DFT results

Al3B5P5As3 in P3m1 | PBEsol | density of states within about 0.4 eV of the Fermi level: 0.123 states/eV per atom
Hf4S4SeTe3 in P3m1, La substituting for Hf (next to 3 S and 3 Se), 1 in 12 | rVV10 | substitution energy: -0.46 eV
Pt7Sc in Fm-3m, neutral scandium-on-platinum antisite defect (Sc_Pt) (next to 12 Pt), supercell size: 32 atoms, chemical potential limit: Sc-rich | HSE06 (remark: doubtful: it includes the strain energy of another functional's geometry) | formation energy: -5.21 eV
NiTeO4 in P21/c, fluorine substituting for oxygen (F_O) (next to 2 Ni and 1 Te), 1 out of 24 | HSE06 (remark: doubtful) | calculated widest gap near the Fermi level: 0.799 eV
AlZr2Si2 in C2/c, (010) face, 10.4 Å slab | r²SCAN | work function: 3.76 eV
PdNi3Se6 in R3, neutral Ni vacancy (site 2 of 3), 30-atom cell, from the pure elements | LDA (remark: doubtful: it includes the strain energy of another functional's geometry) | formation energy: 1.58 eV
GaY8Te4S3 in R-3m, phosphorus substituting for tellurium (P_Te) (site 1 of 2), 1 out of 8 | vdW-DF2 | density of states within about 0.4 eV of the Fermi level: 0.405 states/eV per atom
SnBa2Te3 in P-3m1 | MACE-MPA-0 (machine-learned potential) | volume: 40.5 Å³/atom
AlY3N in Pm-3m, indium substituting for aluminum (In_Al), 1 out of 8 | HISS | density of states within about 0.4 eV of the Fermi level: 0.341 states/eV per atom
cubic Laves phase Cr2Ti, lithium substituting for titanium (Li_Ti), 1 out of 8 | mBEEF | substitution energy: 2.73 eV
InSb2S4F in C2/m | r2SCAN+D3(BJ) | mean electron effective mass: 0.33 m_e
ordered Mg0.375Cd0.25Zn0.375Se in Pm, mercury substituting for zinc (Hg_Zn) (site 2 of 3), 1 out of 6 | AM05 | calculated widest gap near the Fermi level: 1.278 eV | calculated gap between filled and empty levels: 1.278 eV
NiMn2Cr in P4/mmm, (110) face, 4.1 Å slab | optB88-vdW (remark: doubtful) | net magnetic moment: 1.06 μB/atom
Zn2Pd3Nb in P4/mmm | r2SCAN+rVV10 | density of states within about 0.2 eV of the Fermi level: 0.372 states/eV per atom
AlIn2As2Sb in Cm, (010) face, 4.3 Å slab | TASK | ionization energy: 5.36 eV
FeNi2 in P-3m1, Mn substituting for Ni, 1 in 18 | r²SCAN | density of states within about 0.4 eV of the Fermi level: 0.825 states/eV per atom | spin polarisation near the Fermi level: -65.33 % | net spin moment of the cell: 41.27 μB | largest spin moment on one atom: 3.592 μB
Sc2GeTe in R3m, (11-20) face, 9.9 Å slab | MS-B86bl | work function: 3.77 eV
Zr6Ti12O in R-3m | r²SCAN | density of states within about 0.4 eV of the Fermi level: 1.067 states/eV per atom
D022 vanadium trialuminide, gold substituting for vanadium (Au_V), 11.1% Au substitution | r²SCAN | density of states within about 0.4 eV of the Fermi level: 0.273 states/eV per atom
Te4O9 in R-3, I substituting for Te (6-fold site), 1 in 8 | EV93 | net spin moment of the cell: 0.994 μB | largest spin moment on one atom: 0.146 μB
HfTiCrN3 in P3m1, (11-20) face, 4.6 Å slab | r²SCAN (remark: not the ground state) | net magnetic moment: 0.62 μB/atom
Sr4SbTe2Cl in I4/mmm, (100) face, 6.5 Å slab | PBEsol+D3(BJ) (remark: doubtful: it includes the strain energy of another functional's geometry) | surface energy: 0.58 J/m2
ordered ZnGa1.5Al1.5 in Immm | HSE06 (remark: doubtful: it includes the strain energy of another functional's geometry) | formation energy: 0.06 eV/atom
Ga6Nd in P4/nbm | PBEsol | lattice constant a: 5.897 Å | lattice constant c: 7.645 Å; vs experiment: a = 5.991, c = 7.608 Å (Ga6Pu type)